According to HSE06@PBE, AlGaInP₃ (Cm) has a theoretical band gap of 2.21 eV.

At the SevenNet-0 (machine-learned potential) level, Zr₂LaKO₆ (Amm2) shows a lowest optical phonon at the zone centre (negative if imaginary) of -28.32 cm⁻¹.

According to DFT (r2SCAN), SnGe (P63mc) has a density of 5.532 g/cm³, a mean distance to the nearest neighbour of 2.648 Å, a lattice constant a of 4.317 Å, a lattice constant c of 7.117 Å and a mean distance from the Sn site to its 4 nearest neighbours of 2.652 Å.

At the DFT (PBE) level, WO3 (Pm-3m) (remark: doubtful) shows a lowest optical phonon at the zone centre (negative if imaginary) of -304.5 cm⁻¹.

At the DFT (r2SCAN) level, Sn₄Ir₃Fe (R3) (remark: not the ground state) shows a density of states at the Fermi level of 0.467 states/eV per atom, a spin polarisation near the Fermi level of -44.09 % and a largest spin moment on one atom of 2.224 μB.

At the PBE+D3(BJ) level, AsSb3SeTe5 (Cm) shows a mean distance from the As site to its 5 nearest neighbours of 2.901 Å.

At the r²SCAN+rVV10 level, SnWSe₄ (P3m1) shows a volume of 23.7 Å³ per atom.

According to DFT (PBEsol), Fe2Mn3Ni3 (Pmmm) (remark: doubtful) has a density of 8.751 g/cm³, a mean distance to the nearest neighbour of 2.466 Å, a lattice constant a of 3.479 Å, a lattice constant b of 3.501 Å, a lattice constant c of 7.051 Å and a mean distance from the Mn site to its 12 nearest neighbours of 2.475 Å.

At the DFT (PBE) level, MoW₂Si₆ (C222) ((001) in-plane biaxial strain of +1%) shows a volume of 13.8 Å³ per atom.

At the PBE0@PBE level, ordered Sn₀.₅Ge₀.₅O (P4/nmm) (uniaxial strain ∥ [110]: +2%) shows a theoretical band gap of 2.29 eV.

At the SevenNet-0 (machine-learned potential) level, CdZnSSe (Pmm2) (-0.8% biaxial strain in the (001) plane) shows an energy relative to the unstrained cell of 0.505 meV/atom and a mean in-plane stress, positive in tension of -0.411 GPa.

At the DFT (PBE) level, CuRu₃ (Pmm2) shows a volume of 13.5 Å³ per atom.